δ-WN in P-6m2 by PW91 -> DOS within ~0.2 eV of E_F 0.515 states/eV per atom, mean carrier speed at the Fermi energy 7.063 10⁵ m/s
ordered InP0.5Sb0.5 in R-3m, +3% biaxial strain parallel to (0001) by DFT (PBEsol) -> average volume per atom 24.3 Å^3/atom
Ga5AlP5As in Cm, +1% biaxial strain parallel to (001) by r2SCAN meta-GGA (remark: doubtful) -> conduction-band effective mass 0.27 m_0
ScAgCoF6 in P321 by PBE+U -> net magnetic moment μ 0.33 Bohr magnetons per atom